(111) surface of iridium with 25% of its fcc hollows occupied by oxygen in a 2×2 superstructure, F atom (bonded to Ir of the surface; one of 2 alike) of reacted SF4 (split into F2OS (with O from the slab, on Ir) and 2 × F (on Ir)), adsorbate coverage of 0.98 per nm² by r2SCAN ΔSCF on r2SCAN+rVV10 geometries (remark: not checked against measurements; other products may be lower) -> core-level F 1s binding-energy shift (relative to F bonded to S in gaseous SF4, a mean over 4 such atoms, after adding the adsorbate-free surface's work function) -6.39 eV, initial-state part of the F 1s shift (relative to F bonded to S in gaseous SF4, a mean over 4 such atoms, after adding the adsorbate-free surface's work function) -2.43 eV, final-state (screening) part of the F 1s shift (relative to F bonded to S in gaseous SF4, a mean over 4 such atoms, after adding the adsorbate-free surface's work function) -3.96 eV
chlorinated rutile TiO2(110), with 2.6 terminal Cl and 2.6 bridging Cl per nm², F atom (bonded to Ti of the surface) of reacted F2 (split into 2 × F (on Ti)), coverage 0.87 per nm² by HSE06 ΔSCF on r2SCAN+rVV10 geometries (remark: not checked against measurements; other products may be lower) -> core-level F 1s binding-energy shift (relative to F bonded to F in gaseous F2) -6.26 eV
bare GaN (10-10) substrate, F atom (bonded to 2 Ga of the surface) of reacted NF3 (split into N2 (with N from the slab, on Ga) and 3 × F (on Ga)), adsorbate coverage of 1.01 per nm² by HSE06 ΔSCF on r2SCAN+rVV10 geometries (remark: not checked against measurements; other products may be lower) -> core-level F 1s binding-energy shift (relative to F bonded to N in gaseous NF3) -4.45 eV
pristine Mo(110), F atom (bonded to C) of intact adsorbed CF3, adsorbate coverage of 0.89 per nm² by PBEsol ΔSCF on r2SCAN+rVV10 geometries (remark: not checked against measurements) -> core-level F 1s binding-energy shift (relative to F bonded to H in gaseous HF, after adding the adsorbate-free surface's work function) -2.59 eV
β-Si3N4(0001) with 6.0 OH and 6.0 NH per nm², F atom (bonded to B; accepting an H bond from N; one of 2 alike) of intact adsorbed BF3, coverage 0.67 per nm² by PBEsol ΔSCF on r2SCAN+rVV10 geometries (remark: not checked against measurements; the surface is metastable, as it has a lower form; a bond of the surface opens) -> core-level F 1s binding-energy shift (relative to F bonded to B in gaseous BF3) -4.14 eV
pristine (-111) facet of m-HfO2, F atom (in F5W; bonded to W; 2.8 Å above the adsorbate-free surface's top heavy atom) of the adsorbed product of the step WF6 → WF5* + F*, adsorbate coverage of 0.76 per nm² by r2SCAN ΔSCF on r2SCAN+rVV10 geometries (remark: not checked against measurements; the product may have lower forms) -> core-level F 1s binding-energy shift (relative to F bonded to W in gaseous WF6) -3.32 eV, initial-state part of the F 1s shift (relative to F bonded to W in gaseous WF6) -1.91 eV, final-state (screening) part of the F 1s shift (relative to F bonded to W in gaseous WF6) -1.41 eV
fluorinated ZnO(10-10) (wurtzite) with F at 11.9 per nm², F atom (bonded to 3 Zn of the surface) of reacted F2 (split into 2 × F (on Zn)), adsorbate coverage of 0.75 per nm² by HSE06 ΔSCF on r2SCAN+rVV10 geometries (remark: not checked against measurements; the surface is metastable, as it has a lower form; other products may be lower) -> core-level F 1s binding-energy shift (relative to F bonded to F in gaseous F2) -4.74 eV
bare hexagonal La2O3(0001), F atom (bonded to Mo, and to 2 La of the surface; one of 2 alike) of intact adsorbed MoF6, coverage 0.83 per nm² by PBEsol ΔSCF on r2SCAN+rVV10 geometries (remark: not checked against measurements; partly dissociated, with a bond stretched by over 18%; at best metastable, as a reacted form is lower; a bond of the surface opens; a little less sure, as it converged slowly) -> core-level F 1s binding-energy shift (relative to F bonded to Mo in gaseous MoF6) -4.02 eV